Computed values

At the evGW0@r²SCAN level, chromium substituting for silicon (Cr_Si) in Cu₂HgSiS₄ (#31) (substituted fraction x = 1/4) shows a calculated largest energy gap near the Fermi level of 0.948 eV and a calculated electronic gap between occupied and empty levels of 0.948 eV.
According to r²SCAN, TiPt₅ (#65) has an E_f of -0.7 eV atom⁻¹.
According to BLYP, the (11-20) surface of W2RuIr4Cu (P3m1) (6.8 Å film) has a workfunction of 3.8 eV.
At the GGA-PBEsol level, the neutral hafnium vacancy (V_Hf) in a sheet of Hf₂TaSe₆ (27-atom host supercell) (remark: doubtful) shows a density of states within about 0.4 eV of the Fermi energy of 0.322 states/eV per atom.
At the r²SCAN level, tin substituting for aluminum (Sn_Al) (site 2 of 7) in WAl₄ (#8) (substituted fraction x = 1/24) shows a cell parameter a of 5.258 Å, a length of lattice vector b of 17.79 Å, a c of 5.239 Å, a mean dopant–neighbour distance over the 13 closest atoms of 2.952 Å and an atomic volume change ΔΩ/Ω0 of 1.494 %.
According to r²SCAN, Co₇Ni₂ (#162) has a cell parameter a of 4.276 Å, a c of 6.067 Å, a crystal density of 9.160 g/cm^3, an average nearest-neighbor distance ⟨dNN⟩ of 2.462 Å and a shortest nearest-neighbor distance of 2.459 Å.
According to HISS, the (11-20) face of Sc₂BiS (#166) (7.6 Å thick film) has a density of states within about 0.2 eV of the Fermi energy of 0.404 states/eV per atom.
At the HSE level, the neutral niobium vacancy (V_Nb) in NbMoN₂ (#51) (32-atom host supercell) shows a density of states within about 0.4 eV of the Fermi energy of 0.329 states/eV per atom.
According to GGA-PBEsol, Mg₂Pd₃Cu₃ (#47) has a density of states within about 0.4 eV of the Fermi energy of 0.256 states/eV per atom.
At the HISS level, the (11-20) face of Sr₂AsCl (#166) (11.1 Å thick film) shows a calculated band gap Eg of 1.5 eV.
According to r²SCAN, the (1 1 0) face of inverse Heusler Fe₂CoGe (8.0 Å thick film) has a net magnetic moment μ of 1.7 μB/atom.
According to r²SCAN+D4, a neutral Hg vacancy in CsRbHgTe (F-43m) (32-atom cell, from the pure elements) (remark: doubtful: it includes the strain energy of another functional's geometry) has a formation energy of 0.0 eV.